Simulation summary

[GGA-PBEsol] Mg3IrGa3Ge2 [P31m]: N(E) within ~0.4 eV of E_F = 0.333 states/eV per atom